Calculated properties

ordered In0.25Ga0.75P0.25Sb0.5As0.25 (Pmm2, No. 25) (-3% [001] uniaxial strain, lateral dimensions fixed) was studied in DFT-LDA (remark: without LO-TO splitting), where its highest phonon wavenumber at q = 0 (without LO–TO splitting) equals 331 1/cm.
Within DFT (PBEsol), ZrAlSe (P4/nmm, No. 129) is found to have a mean density of states in a window of roughly ±0.2 eV centred on E_F of 0.493 states/eV per atom, an elastic stiffness c11 of 129.9 GPa, an elastic stiffness c12 of 144.5 GPa, an elastic stiffness c13 of 66.27 GPa, an elastic stiffness c33 of 160.9 GPa and an elastic stiffness c44 of 59.07 GPa.
Within HSE06 hybrid DFT, Pb3Cl3IBr2 (R3, No. 146) (remark: doubtful: it includes the strain energy of another functional's geometry) is found to have an enthalpy of mixing ΔH_mix from the P3m1 end members PbClI and PbClBr of 1.069 meV atom⁻¹.
Within r2SCAN meta-GGA, TiWPtAl3 (Amm2, No. 38) is found to have a unit-cell edge length a of 4.195 Å, a b of 3.639 Å, a unit-cell edge length c of 11.82 Å, a mass per unit volume of 9.343 g/cm3, an average nearest-neighbour interatomic distance of 2.630 Å and a minimum first-shell coordination distance d_min of W of 2.619 Å.
MgCd3SeTeS2 (Amm2) was studied in DFT (PBEsol) (remark: doubtful), where its static k value equals 10.5.
ordered NbS0.75Se1.25 (P3m1, No. 156) was studied in GFN1-xTB (tight binding), where its lowest Γ-point phonon frequency excluding acoustic modes (imaginary reported as negative) equals -40.09 1/cm.
Within DFT (PBEsol), CdB2SiO6 (R-3, No. 148) is found to have a Debye temperature derived from elastic moduli of 663.0 K.
Within WC, 2H-copper(I) aluminate (P6_3/mmc, No. 194) is found to have a computed min. direct gap of 2.622 eV.
Within r2SCAN meta-GGA, Ga2AlN2As (P3m1, No. 156) is found to have a unit-cell edge length a of 3.399 Å, a unit-cell edge length c of 8.577 Å, a mass per unit volume of 5.212 g/cm3 and an average nearest-neighbour interatomic distance of 2.005 Å.
Within HSE12s, PdNiGe (P4/nmm, No. 129) (-0.75% equibiaxial strain in (110)) is found to have a mean density of states in a window of roughly ±0.2 eV centred on E_F of 0.128 states/eV per atom, an E(ε) − E(0) of 1.613 meV atom⁻¹ and an average in-plane stress (σ_xx + σ_yy)/2 (tensile > 0) of -2.683 GPa.
Within PBE0, Fr2MoCuI6 (Fm-3m, No. 225) (at 0.5 gigapascals) (remark: not the ground state; doubtful: the step to a band edge, which was taken from another method's bands, may not hold here) is found to have a computed electronic band gap of 2.12 eV.
Within HSE06 hybrid DFT, AuAgIn (F-43m, No. 216) is found to have a formation energy per atom of -0.07 eV atom⁻¹.
Within DFT (PBEsol), Ca3Zn3BiP2H3 (R3, No. 146) is found to have a lowest Γ-point phonon frequency excluding acoustic modes (imaginary reported as negative) of 73.46 1/cm, an ε_∞ (isotropic average) of 11.50, a mean long-wavelength refractive index of 3.392 and a birefringence (n_e − n_o) of -0.284.
Within PET-OMat-S (machine-learned potential), Ca2N2F (C2/c, No. 15) (-2% equibiaxial strain in (001)) is found to have a volume per atom of 14.7 A^3/atom.
Within r2SCAN meta-GGA, LiHgN (R3m, No. 160) is found to have a volume per atom of 15.4 A^3/atom.
Within r2SCAN+D3(BJ), BiInO2S (P4mm, No. 99) is found to have a volume per atom of 18.2 A^3/atom.
In2Ga4PSb5 (P3m1, No. 156) was studied in SevenNet-l3i5+D3(BJ) (machine-learned potential), where its formation energy per atom equals -0.09 eV atom⁻¹.
LaCoH6 (R-3m) (-1% biaxial strain in the (0001) plane) was studied in DFT-LDA (remark: without LO-TO splitting), where its highest phonon wavenumber at q = 0 (without LO–TO splitting) equals 1958 1/cm.
CdHg5S2Se4 (P1, No. 1) (-1% equibiaxial strain in (001)) was studied in CAM-B3LYP, where its computed electronic band gap equals 2.47 eV.
IrB (iridium monoboride) (P6_3/mmc, No. 194) was studied in PET-OMat-S (machine-learned potential) (remark: without LO-TO splitting), where its highest phonon wavenumber at q = 0 (without LO–TO splitting) equals 594 1/cm.
Within PET-OMat-S (machine-learned potential), TiCrRu4Ir2 (Cmmm, No. 65) is found to have a modulus of rigidity (Hill average) of 142.2 GPa, a VRH-averaged elastic modulus E of 360.3 GPa, a max. Γ phonon freq. (computed cell) of 228.9 1/cm, an enthalpy of mixing ΔH_mix from the P4/mmm end members TiCrIr6 and TiCrRu6 of -30.60 meV atom⁻¹, a Poisson's ratio (Hill) of 0.267 and an isotropic aggregate V_P of 5.813 km s⁻¹.
TiNbN2 (I4_1/amd, No. 141) was studied in HSE06 hybrid DFT, where its computed electronic band gap equals 0.00 eV.
SnSi11 (P3m1, No. 156) was studied in DFT (PBEsol) (remark: doubtful: two programs disagree under PBEsol), where its lattice thermal conductivity at room temperature, averaged over x, y and z equals 33.39 W m-1 K-1, its lattice thermal conductivity κ_⊥ (normal to c) at room temperature equals 45.27 W m-1 K-1, its c-axis phonon thermal conductivity κ_ph at room temperature equals 9.629 W m-1 K-1 and its orientation-averaged phonon thermal conductivity at room temperature for isotopically pure material equals 35.25 W m-1 K-1.
LaRh2Si2N (I4/mmm, No. 139) (+4.5% equibiaxial strain in (100)) was studied in rev-vdW-DF2, where its mean density of states in a window of roughly ±0.2 eV centred on E_F equals 0.455 states/eV per atom.